| compound | space group | functional | calculated band gap [eV] |
|---|---|---|---|
| Cs3B3O4(OH)4·2H2O | Cmc2_1, no. 36 | hybrid DFT (HSE06) | 6.11 |